## Zn8Se2Te3S3 (Pm)
DFT (r2SCAN) results
E_mix (ref. Zn4SeTe3 and Zn4SeS3, both R3m): 35.41 meV/atom